Computed values

[Boltzmann equation in r²SCAN] AgCuCdSnS4 in I-4, temperature: 300: mean lattice thermal conductivity in r2SCAN at 300 K = 2.08 W/(m K), lattice thermal conductivity in its worst direction at 300 K by the Boltzmann equation in r2SCAN = 1.90 W/(m K), ratio of the best direction's lattice thermal conductivity to the worst's at 300 K by the Boltzmann equation in r2SCAN = 1.14, mean width of the phonons, as a share of their frequency, at 300 K by the Boltzmann equation in r2SCAN = 2.63 %, share of the lattice thermal conductivity that is tunnelling between modes at 300 K by the Boltzmann equation in r2SCAN = 5.28 %
[r2SCAN meta-GGA] U2NiGe2 in C2/m: density = 12.09 g/cm³, energy above competing phases = 41 meV/atom, cohesive energy = 5.10 eV/atom, states at Fermi level = 0.69 per eV per atom
[r2SCAN meta-GGA] (211) Cu3VS4 surface in P-43m (remark: may be polar): surface energy = 0.73 J/m²
[r2SCAN meta-GGA] ScAu2 in I4/mmm: shear modulus = 52 GPa, Young's modulus = 137 GPa